Simulation summary

| crystal | symmetry | system | functional | remark | result |
|---|---|---|---|---|---|
| LiPr2OsO6 | No. 14 | - | r²SCAN | - | η_Q(Li) 0.30; electric field gradient V_zz at Os 2.59 ×10²¹ V/m²; η_Q(Os) 0.87 |
| AsSe | No. 51 | - | r²SCAN+rVV10 | - | visible transmittance T_vis at a film thickness of 10 nm 53 % |
| Hf3Mo2Au | No. 123 | 197Au Mössbauer spectrum | r²SCAN | - | Au quadrupole splitting -3.01 mm/s; electric field gradient V_zz at Au -28.4 ×10²¹ V/m²; η_Q(Au) 0.00 |
| Y3PtGa3 | No. 12 | - | r²SCAN | - | electric field gradient V_zz at Pt 21.2 ×10²¹ V/m²; η_Q(Pt) 0.19 |
| Li4GaOsO6 | No. 5 | - | r²SCAN | - | absolute value of the nuclear quadrupole coupling constant of osmium 79.8 MHz; maximum osmium nuclear quadrupole resonance (NQR) frequency 43.3 MHz |
| La6IrP2S3 | No. 12 | - | r²SCAN+rVV10 | - | electric field gradient V_zz at Ir 17.4 ×10²¹ V/m²; η_Q(Ir) 0.62; absolute value of the nuclear quadrupole coupling constant of iridium 343 MHz; maximum iridium nuclear quadrupole resonance (NQR) frequency 182 MHz |
| amorphous Si2N2O | - | Ni on the Si site (NiSi), mean over sites | HSE | this method missed its lab check in oxides; a learned potential made the glass; only 3 of 6 sites gave a value | vertical trap level above the valence band edge for q = +1 → 0 1.34 eV; E_C − E_t, vertical transition +1 → 0 3.51 eV |
| Ca2IrCu3 | No. 166 | - | r²SCAN | - | absolute value of the nuclear quadrupole coupling constant of iridium 606 MHz; maximum iridium nuclear quadrupole resonance (NQR) frequency 303 MHz |